DFT results

Task: estimate the PBEsol+DMFT result for tetragonal Mn5Ta4Y (space group P4/mmm, No. 123) (cell parameters taken from YHf4Mn5).
Answer: maximum PM-phase persistent d-shell moment 0.918 Bohr magnetons, highest instantaneous on-site magnetic moment of the d electrons 2.111 Bohr magnetons and effective mass enhancement 1.642

Q: What does BEEF-vdW give for IrCu4Ag (space group P3m1) (+2% uniaxial strain along [11-20])?
A: The average volume per atom is 14 Å³/atom.

Q: What does HSE06 give for hexagonal Co5Ru (space group P-62m, No. 189)?
A: The net spin moment is 1.8 μB per atom.

Task: estimate the PET-OMat-S (machine-learned potential) result for tetragonal Al3Co2Cu (space group I4/mmm, No. 139).
Answer: lowest zone-centre optic mode frequency (negative when imaginary) 133.7 cm^-1

Task: estimate the PET-OMat-S (machine-learned potential) result for orthorhombic Al5Cr2V2 (space group Immm, No. 71) (+1% equibiaxial strain in (001)).
Answer: average volume per atom 14 Å³/atom

Q: What does r2SCAN+rVV10 give for W4ReMo3Sn4 (space group Amm2)?
A: The calculated bandgap is 0.0 eV.

Task: estimate the TASK result for monoclinic TlAsP2S6 (space group P21, No. 4).
Answer: calculated bandgap 2.5 eV

Task: estimate the LDA result for rhombohedral potassium niobium oxide (space group R3m, No. 160) ((11-20) plane strained biaxially by -4.5%, remaining dimensions unchanged) (remark: doubtful).
Answer: harmonic mean of the directional hole effective masses 1.313 m0